{"compound": "gas-phase protolysis Pt(CH3)CpI2 + HI → PtCpI3 + CH4", "method": "ωB97M-V//ωB97X-D3(BJ)", "remark": "this method missed its lab check on transition metals' reaction enthalpies", "reaction enthalpy at 298 K [kJ/mol]": -77.6, "Gibbs energy of reaction at 100 °C and 1 bar [kJ/mol]": -76.7, "Gibbs energy of reaction at 200 °C and 1 bar [kJ/mol]": -75.7, "Gibbs energy of reaction at 300 °C and 1 bar [kJ/mol]": -74.4, "Gibbs energy of reaction at 400 °C and 1 bar [kJ/mol]": -72.9}
{"compound": "Si(110), with one H on each top Si atom", "system": "ordered monolayer of the alkyne C20H38 (Si-H* + R-C≡CH → Si-CH=CHR*, R = octadecyl), 3.19 molecules per nm², 2 per cell", "method": "BEEF-vdW on rev-vdW-DF2 geometries", "remark": "not checked against measurements", "reaction energy per molecule (from the uncoated surface and the gas, negative if favourable) [eV]": -3.05}
{"compound": "W(110) (clean surface)", "system": "C atom (bonded to 3 H and C; C-C 1.53 Å; one of 2 alike) of intact adsorbed AlEt3, coverage 0.88 per nm²", "method": "RPBE ΔSCF on r2SCAN+rVV10 geometries", "remark": "its lab check passed, but had no case like this; at best metastable, as a reacted form is lower", "core-level C 1s binding energy (from the Fermi level, calibrated to one measured line) [eV]": 284.68}
{"compound": "clean wurtzite ZnO(10-10)", "system": "surface Zn atom (bonded to 3 O, and to Cl of the adsorbate; 0.2 Å below the adsorbate-free surface's top heavy atom; one of 2 alike) beside reacted BCl3 (split into BCl2 (on O and Zn) and Cl (on Zn)), coverage 0.75 per nm²", "method": "r2SCAN ΔSCF on r2SCAN+rVV10 geometries", "remark": "its lab check passed, but had no case like this; other products may be lower", "core-level Zn 2p3/2 binding-energy shift (relative to the substrate's own line) [eV]": 0.68, "initial-state part of the Zn 2p3/2 shift (relative to the substrate's own line) [eV]": 0.64, "final-state (screening) part of the Zn 2p3/2 shift (relative to the substrate's own line) [eV]": 0.04}
{"compound": "initially bare NiSi(010), in the setting Pnma, whose b is the shortest axis, after adsorbing 14.2 N per nm²", "system": "1.13 nm² cell", "method": "r2SCAN+rVV10", "remark": "a rebuilt layer, which a real surface needn't reach; the starting surface has a lower form", "work function [eV]": 5.07, "change in work function from the unmodified surface [eV]": 0.29}
{"compound": "alpha-quartz SiO2", "system": "magnesium-for-silicon substitution complexed with a vacancy on the oxygen sublattice, net spin 0 μB at charge 0 and 1 μB at charge -1, in a metastable form at charge 0", "method": "r²SCAN", "remark": "it has rearranged away from the named sites", "mass-weighted displacement ΔQ between the charge states (0/-1) [amu^½ Å]": 5.77, "largest displacement of an atom between the charge states (0/-1) [Å]": 0.86}
{"compound": "interstitial silicon just below the aluminum-terminated (110) surface of Al3Ti", "system": "1.4 Si atoms/nm², most stable site 2.15 to 5 Å deep", "method": "rev-vdW-DF2", "remark": "this method missed its lab check on pure metals; metastable, as a structure with a displaced host atom lies over 1 eV lower; reference state: metastable, as a structure with a displaced host atom lies lower", "energy relative to Si on the surface [eV]": 1.39}
{"compound": "InGaZnO4", "space_group": "P2/m", "system": "W on In's site, Ga and Zn ordered in rows, charge +2, spin 1/2, on the In site with 6 O at a mean 2.19 Å, about Ci symmetry, nucleus: W with 6 O at 1.92 to 2.04 Å, part of the defect and with the most spin", "method": "r2SCAN on HSE06 geometries", "remark": "transition-metal guests' couplings missed their lab check; sensitive to the k-mesh; the orbital term is left out, and may be large; the isotropic part lacks core polarization; in a test radical the isotropic part was over 25% off the all-electron value", "axial ¹⁸³W hyperfine coupling b (A∥ = a + 2b) [MHz]": -27.3}